{"compound": "KAgNpTe3", "space_group": "Cmcm", "method": "r2SCAN+rVV10 shifted to the HSE06 gap", "refractive index at 589 nm for light polarized along a": 3.28, "real part of the refractive index for E ∥ b at 589 nm": 2.78, "refractive index nc at 589 nm": 3.11}
{"compound": "Mg3Ag2Ga2", "space_group": "Immm", "method": "DFT (r2SCAN)", "imaginary dielectric function ε2 (interband only) at 3 eV": 9.6, "imaginary dielectric function ε2 (interband only) at 5 eV": 2.5}
{"compound": "lecontite (NH4NaSO4·2H2O)", "method": "r2SCAN+rVV10", "minimum hydrogen–oxygen bond distance d_min [Å]": 0.97, "minimum nitrogen–hydrogen bond distance d_min [Å]": 1.03, "minimum sulfur–oxygen bond distance d_min [Å]": 1.47, "minimum sodium–oxygen bond distance d_min [Å]": 2.32}
{"compound": "Y2Ag2Al", "space_group": "Immm", "method": "DFT (r2SCAN)", "imaginary dielectric function ε2 (interband only) at 3 eV": 4.9, "imaginary dielectric function ε2 (interband only) at 5 eV": 6.0}